DFT results

Formula & Case & Method & Remark & ⁷¹Ga QCC (C_Q) [MHz] & η (EFG) \\
\hline
amorphous InGaZnO_x (In/Ga/Zn molar ratio 3/2/1) & Ga atom (neighbours O at 1.87, 1.90, 1.93, 1.97 and 1.98 Å; nearest metal In at 2.98 Å; 2.38 Å from the defect) at interstitial H (charge +1; as a hydroxyl; nearest metals Ga at 2.4 Å, In at 2.6 Å, Ga at 2.7 Å, Ga at 3.1 Å and Ga at 3.2 Å) & DFT-r2SCAN & such values missed their lab check; a learned potential made the glass; includes a lasting rearrangement of the glass; the sign means little, as η is near 1 & 13.5 & 0.94 \\